Calculated properties

Task: estimate the DFT (PBEsol) result for monoclinic FeCo5 (space group Cm) (under +5.4% shear between [001] and [010]).
Answer: magnetic moment 1.70 μB per atom

Task: estimate the DFT (LDA) result for tetragonal FePt2Ni9 (space group P4/mmm) (under uniaxial strain of +2% in the [001] direction).
Answer: magnetic moment 0.74 μB per atom